vanadium aluminum carbide MAX phase (P6_3/mmc), O on the C site, substituted fraction x = 1/8
functional: HSE06 hybrid DFT
density of states within about 0.4 eV of the Fermi level: 0.417 states/eV per atom